monoclinic CaV₂O₆ (space group C2/m), +1% uniaxial strain along [001] / SevenNet-l3i5 (machine-learned potential) / volume 15.6 Å³/atom
cubic ZrOS / r²SCAN / hole mass (harmonic mean over directions) 0.648 m_e
monoclinic LiPSe₂ (space group Cc) / PET-OMat-S (machine-learned potential) / shear modulus (Hill average) 14.97 GPa / Young's modulus (Hill average) 34.79 GPa / Poisson's ratio (Hill average) 0.162 / longitudinal speed of sound in a polycrystal 3.166 km/s / transverse speed of sound in a polycrystal 2.011 km/s / elastic Debye temperature 235.1 K
ilmenite CdSnO₃ (space group R3̄) / r²SCAN (remark: doubtful: it includes the strain energy of another functional's geometry) / energy relative to the C2/m structure -115.0 meV/atom
Dy4La3Fe16 (space group I-42m) / GGA-PBE / lattice constant a 7.342 Å / lattice constant c 14.52 Å
CoRh (space group P4/mmm), at 3 GPa / GGA-PBEsol / density of states within about 0.2 eV of the Fermi level 1.247 states/eV per atom / spin polarisation near the Fermi level -27.81 % / largest spin moment on one atom 1.773 μB
orthorhombic BaSrZr₂O₆ (space group Pmm2) / SevenNet-0 (machine-learned potential) / bulk modulus 144 GPa
SnGe2Si5 (space group P3m1), +0.8% biaxial strain in the (0001) plane / rev-vdW-DF2 / density of states within about 0.2 eV of the Fermi level 0.116 states/eV per atom